Simulation summary

Task: estimate the r²SCAN+rVV10 shifted to the HSE06 gap result for C4H18Cl3GdN6O8 (space group #15).
Answer: direct-transition absorption onset at α = 1 × 10⁴ cm⁻¹ 6.23 eV, calculated absorption onset relative to the band gap 0.01 eV, direct-transition absorption onset at α = 10 × 10⁴ cm⁻¹ 6.75 eV, direct contribution to the absorption coefficient at 589 nm 0.00 per μm and ideal PCE at 0.5 μm absorber thickness (direct transitions only) 0.0 %

Task: estimate the r²SCAN+rVV10 shifted to the HSE06 gap result for C6H4N2S2 (space group #14).
Answer: direct-transition absorption onset at α = 1 × 10⁴ cm⁻¹ 3.40 eV, calculated absorption onset relative to the band gap 0.02 eV, direct-transition absorption onset at α = 10 × 10⁴ cm⁻¹ 3.43 eV, direct contribution to the absorption coefficient at 589 nm 0.00 per μm and ideal PCE at 0.5 μm absorber thickness (direct transitions only) 1.7 %

Task: estimate the r²SCAN+rVV10 shifted to the HSE06 gap result for Pd3P2S8 (space group P-3m1).
Answer: direct-transition absorption onset at α = 1 × 10⁴ cm⁻¹ 2.80 eV, calculated absorption onset relative to the band gap 0.20 eV, direct-transition absorption onset at α = 10 × 10⁴ cm⁻¹ 3.11 eV, direct contribution to the absorption coefficient at 589 nm 0.00 per μm and ideal PCE at 0.5 μm absorber thickness (direct transitions only) 6.4 %

Task: estimate the r²SCAN+rVV10 shifted to the HSE06 gap result for C12H8Cl2N4Ni (space group #14).
Answer: direct-transition absorption onset at α = 1 × 10⁴ cm⁻¹ 3.63 eV, calculated absorption onset relative to the band gap 0.33 eV, direct-transition absorption onset at α = 10 × 10⁴ cm⁻¹ 5.05 eV, direct contribution to the absorption coefficient at 589 nm 0.00 per μm and ideal PCE at 0.5 μm absorber thickness (direct transitions only) 0.7 %

Task: estimate the r²SCAN+rVV10 shifted to the HSE06 gap result for C12H12N4S2 (space group #14).
Answer: direct-transition absorption onset at α = 1 × 10⁴ cm⁻¹ 3.92 eV, calculated absorption onset relative to the band gap 0.12 eV, direct-transition absorption onset at α = 10 × 10⁴ cm⁻¹ 4.52 eV, direct contribution to the absorption coefficient at 589 nm 0.00 per μm and ideal PCE at 0.5 μm absorber thickness (direct transitions only) 0.1 %

Q: What does r²SCAN shifted to the HSE06 gap give for SrCmIO6 (space group #163)?
A: The direct-transition absorption onset at α = 1 × 10⁴ cm⁻¹ is 4.18 eV, the calculated absorption onset relative to the band gap is 0.55 eV, the direct-transition absorption onset at α = 10 × 10⁴ cm⁻¹ is 4.73 eV, the direct contribution to the absorption coefficient at 589 nm is 0.00 per μm and the ideal PCE at 0.5 μm absorber thickness (direct transitions only) is 0.0 %.

Task: estimate the r²SCAN+U shifted to the HSE06 gap result for MgSc2V2O8 (space group #5).
Answer: direct-transition absorption onset at α = 1 × 10⁴ cm⁻¹ 2.94 eV, calculated absorption onset relative to the band gap 0.17 eV, direct-transition absorption onset at α = 10 × 10⁴ cm⁻¹ 5.01 eV, direct contribution to the absorption coefficient at 589 nm 0.00 per μm and ideal PCE at 0.5 μm absorber thickness (direct transitions only) 4.7 %

Q: What does r²SCAN shifted to the HSE06 gap+SOC give for Cs4La3BiS8 (space group #166)?
A: The direct-transition absorption onset at α = 1 × 10⁴ cm⁻¹ is 3.05 eV, the calculated absorption onset relative to the band gap is 0.23 eV, the direct-transition absorption onset at α = 10 × 10⁴ cm⁻¹ is 3.15 eV, the direct contribution to the absorption coefficient at 589 nm is 0.00 per μm and the ideal PCE at 0.5 μm absorber thickness (direct transitions only) is 3.6 %.

Task: estimate the r²SCAN+U+rVV10 shifted to the HSE06 gap result for MnNbOF5·4H2O (space group #4).
Answer: direct-transition absorption onset at α = 1 × 10⁴ cm⁻¹ 3.60 eV, calculated absorption onset relative to the band gap 0.03 eV, direct-transition absorption onset at α = 10 × 10⁴ cm⁻¹ 4.50 eV, direct contribution to the absorption coefficient at 589 nm 0.00 per μm and ideal PCE at 0.5 μm absorber thickness (direct transitions only) 0.3 %

Q: What does r²SCAN shifted to the HSE06 gap give for KH2PO4 (space group P21)?
A: The direct-transition absorption onset at α = 1 × 10⁴ cm⁻¹ is 8.17 eV, the calculated absorption onset relative to the band gap is 0.89 eV, the direct-transition absorption onset at α = 10 × 10⁴ cm⁻¹ is 9.10 eV, the direct contribution to the absorption coefficient at 589 nm is 0.00 per μm and the ideal PCE at 0.5 μm absorber thickness (direct transitions only) is 0.0 %.

Task: estimate the r²SCAN shifted to the HSE06 gap result for SrSnSiO5 (space group C2/c).
Answer: direct-transition absorption onset at α = 1 × 10⁴ cm⁻¹ 5.68 eV, calculated absorption onset relative to the band gap 0.62 eV, direct-transition absorption onset at α = 10 × 10⁴ cm⁻¹ 6.35 eV, direct contribution to the absorption coefficient at 589 nm 0.00 per μm and ideal PCE at 0.5 μm absorber thickness (direct transitions only) 0.0 %

Task: estimate the r²SCAN+rVV10 shifted to the HSE06 gap result for PaBr11 (space group #2).
Answer: direct-transition absorption onset at α = 1 × 10⁴ cm⁻¹ 2.90 eV, calculated absorption onset relative to the band gap 0.08 eV, direct-transition absorption onset at α = 10 × 10⁴ cm⁻¹ 3.12 eV, direct contribution to the absorption coefficient at 589 nm 0.00 per μm and ideal PCE at 0.5 μm absorber thickness (direct transitions only) 5.6 %

Task: estimate the r²SCAN+rVV10 shifted to the HSE06 gap result for ordered BaSe0.75S0.25 (space group #47).
Answer: direct-transition absorption onset at α = 1 × 10⁴ cm⁻¹ 3.03 eV, calculated absorption onset relative to the band gap 0.18 eV, direct-transition absorption onset at α = 10 × 10⁴ cm⁻¹ 3.31 eV, direct contribution to the absorption coefficient at 589 nm 0.00 per μm and ideal PCE at 0.5 μm absorber thickness (direct transitions only) 4.1 %

Task: estimate the r²SCAN shifted to the HSE06 gap result for K2LiAl3F12 (space group #166).
Answer: direct-transition absorption onset at α = 1 × 10⁴ cm⁻¹ 9.26 eV, calculated absorption onset relative to the band gap 0.30 eV, direct-transition absorption onset at α = 10 × 10⁴ cm⁻¹ 10.40 eV, direct contribution to the absorption coefficient at 589 nm 0.00 per μm and ideal PCE at 0.5 μm absorber thickness (direct transitions only) 0.0 %

Q: What does r²SCAN shifted to the HSE06 gap give for La2ZnTiO6 (space group #148)?
A: The direct-transition absorption onset at α = 1 × 10⁴ cm⁻¹ is 4.86 eV, the calculated absorption onset relative to the band gap is 0.01 eV, the direct-transition absorption onset at α = 10 × 10⁴ cm⁻¹ is 4.97 eV, the direct contribution to the absorption coefficient at 589 nm is 0.00 per μm and the ideal PCE at 0.5 μm absorber thickness (direct transitions only) is 0.0 %.

Q: What does r²SCAN+U shifted to the HSE06 gap give for MgFe2(PO4)2 (space group P1)?
A: The direct-transition absorption onset at α = 1 × 10⁴ cm⁻¹ is 3.43 eV, the calculated absorption onset relative to the band gap is 0.04 eV, the direct-transition absorption onset at α = 10 × 10⁴ cm⁻¹ is 6.39 eV, the direct contribution to the absorption coefficient at 589 nm is 0.00 per μm and the ideal PCE at 0.5 μm absorber thickness (direct transitions only) is 0.3 %.